Calculated properties

formula & space group & case & functional & result \\
\hline
Zr3Te4S2 & C2/m & temperature: 300 & r²SCAN+rVV10 & τ_4ph⁻¹/τ_tot⁻¹ for heat-carrying modes (r2SCAN-BTE, T = 300 K) 6.0 %; mean free path above which phonons carry half of the heat at room temperature (Boltzmann transport, r²SCAN) 48.3 nm \\
Tb2Al(100) slab & Pnma & - & DFT (r2SCAN) & γ_surf 1.2 J m-2 \\